| formula | method | remark | thermodynamic threshold (T = 0 K) [eV] |
|---|---|---|---|
| gas-phase dissociative electron attachment e⁻ + InMe(OiPr) → InMe + OiPr⁻ | B2GP-PLYP-D3(BJ)//ωB97X-D3(BJ) | not checked against measurements | 0.18 |
| gas-phase dissociative ionization e⁻ + WF5(OiPr) → WF5⁺ + OiPr + 2 e⁻ | r2SCAN-D4//ωB97X-D3(BJ) | not checked against measurements | 12.92 |
| the gas-phase dissociative ionization e⁻ + ZnEt(OtBu) → ZnEt + OtBu⁺ (rearranged) + 2 e⁻ | r2SCAN-D4//ωB97X-D3(BJ) | not checked against measurements | 9.55 |
| gas-phase DEA reaction IrFCl<sub>2</sub> + e⁻ → IrFCl⁻ + Cl | CCSD(T)//ωB97X-D3(BJ) | not checked against measurements | -0.43 |